| Compound | Space group | Functional | Specific surface energy [J/m2] |
|---|---|---|---|
| VMnP (140) surface | P-62m, hexagonal | r²SCAN+rVV10 | 2.0 |